First-principles data

gaseous WCl5(SMe), name: pentachloro(methanethiolato)tungsten by binary-encounter-Bethe (BEB) theory on Hartree-Fock orbitals with an ωB97M-V threshold (remark: not checked against measurements; Hartree-Fock's electronic state may differ from DFT's) => electron-impact ionization rate coefficient (Maxwellian electrons, kT = 2 eV) 4.5e-16 m³/s, electron-impact ionization rate coefficient (Maxwellian electrons, kT = 3 eV) 4.1e-15 m³/s, electron-impact ionization rate coefficient (Maxwellian electrons, kT = 5 eV) 3e-14 m³/s, electron-impact ionization rate coefficient (Maxwellian electrons, kT = 10 eV) 1.7e-13 m³/s
adsorbed Mo monomer on TiN(111) precovered with one monolayer of O in the positions of the next N atoms by r2SCAN+rVV10 (remark: this method missed its lab check on metal adatoms; an idealized termination) => adsorption energy from the free atom (negative if bound) -2.648 eV
pristine (0001) facet of Ru, ordered monolayer of the phosphonic acid C8H19O3P (R-PO(OH)2 → RPO3* + H2, R = octyl), areal density 3.97 nm⁻², 1-molecule supercell by BEEF-vdW on rev-vdW-DF2 geometries (remark: not checked against measurements) => reaction energy per molecule (from the uncoated surface and the gas, negative if favourable) -1.97 eV, work function of the uncoated surface 5.23 eV
gas-phase dissociation ScCl2(NEtMe)⁺ (rearranged) → ScCl2 + NEtMe⁺ (rearranged) by ωB97M-V//ωB97X-D3(BJ) (remark: not checked against measurements) => dissociation energy at 0 K 1.03 eV
low-density amorphous InGaZnO4 (5.53 g/cm³), Zn atom (bonded to 3 O and 1 H; to 4 O without the defect; 1.83 Å from the defect) at interstitial H (charge -1; as H on metal; nearest metals Ga at 1.7 Å, Zn at 1.8 Å, Zn at 2.1 Å, Zn at 3.3 Å and Ga at 3.7 Å) by r2SCAN (remark: such values missed their lab check; a learned potential made the glass; usually not the lowest form at this charge; includes a lasting rearrangement of the glass) => quadrupole coupling C_Q of ⁶⁷Zn 30.5 MHz, field-gradient asymmetry η 0.57
beta-Ga2O3, N–vacancy defect pair (N_O–Va_Ga), charge -1, spin 1/2, on the Ga site with 4 O at a mean 1.84 Å and the O site with 3 Ga at a mean 1.87 Å, about C1 symmetry, nucleus: Ga with 6 O at 1.89 to 2.14 Å, 4.28 Å from the atom with the most spin by HSE06 (remark: this charge is never the stable one) => quadrupole coupling eQVzz/h of ⁶⁹Ga 26.6 MHz, field-gradient asymmetry η 0.03, net spin on the atom (in its Voronoi cell) 0.001 electrons, net p spin on the atom (in its PAW sphere) 0.001 electrons, net d spin on the atom (in its PAW sphere) 0.001 electrons
amorphous indium gallium zinc oxide with an atomic ratio of In:Ga:Zn = 1:1:2, In atom (bonded to 6 O; 3.51 Å from the defect) at an O vacancy (charge 0; the missing O was bonded to 2 Ga and 1 Zn; nearest metals Ga at 1.4 Å, Ga at 1.4 Å, Zn at 2.1 Å, In at 3.1 Å and Zn at 3.2 Å) by r2SCAN (remark: such values missed their lab check, which had only other elements; a learned potential made the glass) => quadrupole coupling C_Q of ¹¹⁵In 190 MHz, field-gradient asymmetry η 0.31
freestanding anatase (I41/amd) TiO2 (101) slab with 4 cation layers, relaxed in-plane lattice parameters, as-cut surface areas, clean surfaces by PBEsol on r2SCAN+rVV10 geometries (remark: not checked against measurements; these methods wrongly put other TiO2 phases below rutile) => energy relative to the bulk rutile (P42/mnm) phase 108.9 meV per cation, energy of the crystal that it was cut from relative to the bulk rutile (P42/mnm) phase -63.4 meV per cation
RuAl(1 0 0) (space group Pm-3m), 17.9 Å slab, cut between atomic planes 1.49 Å apart, with Ru outermost on one side and Al on the other, reconstructed in a cell of 4.22 × 4.22 Å, on the side cut with Al outermost, for the outermost Al atom by r2SCAN (remark: r2SCAN probably overstates the clean faces' magnetism) => Bader charge 1.66 e, shortest Al-Ru distance 2.437 Å, atomic magnetic moment 0.00 μB
clean (110) surface of tungsten, reaction C5HF6O2* + H2 → Hhfac + H* at a full inhibitor layer of hexafluoroacetylacetone (enol) (bound by Hhfac → C5HO2F6* + ½ H2; 2.0 per nm²), cell footprint 1.48 nm² by r2SCAN+rVV10 (remark: this method missed its lab check on layers' densities and losses; the adsorbed molecule has a nearly broken bond) => activation barrier (from the adsorbed state) 1.40 eV
amorphous SiO2 of ordinary density, built by bond switching, one CO2 molecule by r2SCAN+rVV10 (remark: not checked against measurements; the glass is a bond-switching model) => solution energy at the lowest site (from the free gas, negative if bound, median over 5 cells) -0.49 eV, solution energy at the lowest site with zero-point energy (from the free gas, negative if bound, median over 5 cells) -0.48 eV
gas-phase dissociative electron attachment e⁻ + TeMe(SiH3) → Te(SiH3)⁻ + CH3 by r2SCAN-D4//ωB97X-D3(BJ) (remark: not checked against measurements) => thermochemical threshold energy at 0 K -0.36 eV